First-principles data

LuCuMo2O8 (I-4) by r²SCAN -> ρ_calc 6.63 g/cc, cohesive energy per atom 5.81 eV/atom
half-Heusler MgAuSn by r²SCAN -> ρ_calc 8.46 g/cc, energy relative to the most stable decomposition products -66 meV/atom, cohesive energy per atom 3.27 eV/atom, total density of states (TDOS) at EF 0.33 per eV per atom
CoRu7 (No. 187) by r²SCAN -> ρ_calc 12.07 g/cc, energy relative to the most stable decomposition products 77 meV/atom, cohesive energy per atom 6.02 eV/atom, total density of states (TDOS) at EF 0.98 per eV per atom
Fe3Al3Si2 (No. 2) by r²SCAN -> ρ_calc 5.10 g/cc, energy relative to the most stable decomposition products 58 meV/atom, cohesive energy per atom 4.48 eV/atom, total density of states (TDOS) at EF 0.07 per eV per atom
Ag4SnGe3P4H12I12 (No. 1) by HSE -> ρ_calc 3.79 g/cc, energy relative to the most stable decomposition products -4 meV/atom
Cu8Cd15ZnIn7BS32 (No. 1) by r²SCANh -> ρ_calc 4.73 g/cc, energy relative to the most stable decomposition products 31 meV/atom
CuRhZrS4 (No. 91) by r²SCAN -> ρ_calc 4.95 g/cc, energy relative to the most stable decomposition products -20 meV/atom, cohesive energy per atom 4.92 eV/atom
AlV2O4 (No. 160) by r²SCAN -> ρ_calc 4.55 g/cc, energy relative to the most stable decomposition products 67 meV/atom, cohesive energy per atom 6.24 eV/atom
SnB2O4 (No. 60) by r²SCAN -> ρ_calc 4.20 g/cc, energy relative to the most stable decomposition products 44 meV/atom, cohesive energy per atom 6.05 eV/atom
barium germanate (No. 19) by r²SCAN -> ρ_calc 5.02 g/cc, energy relative to the most stable decomposition products 15 meV/atom, cohesive energy per atom 5.37 eV/atom; vs measured: BaGeO3 (hexagonal): density = 4.73 g/cm³
K2(NO2)(NO3) (No. 11) by r²SCAN -> ρ_calc 2.05 g/cc, energy relative to the most stable decomposition products 12 meV/atom, cohesive energy per atom 3.85 eV/atom
Li2Hf2Ti2O9 (No. 165) by r²SCAN -> ρ_calc 5.95 g/cc, energy relative to the most stable decomposition products 76 meV/atom, cohesive energy per atom 6.65 eV/atom